First-principles data

* H2/CH-covered tetragonal WSi2(112) (Si-terminated, 4.8 CH/nm²), surface cell area 1.24 nm²: rev-vdW-DF2 (remark: the surface itself rearranges) H-H bond length within the adsorbate 0.75 Å